Simulation summary

formula	space group	method	result
TmPt9Sn2 intermetallic	P-3m1	DFT (r2SCAN)	enthalpy of formation -0.65 eV atom⁻¹
stillwellite-type calcium borophosphate	-	DFT (r2SCAN)	bulk modulus K 107 GPa
CaTa2Re2Ru45Os6	P-6m2	DFT (r2SCAN)	magnetic moment per atom 0.00 μ_B/atom
Lu2MgS4	Fd-3m	DFT (r2SCAN)	enthalpy of formation -2.15 eV atom⁻¹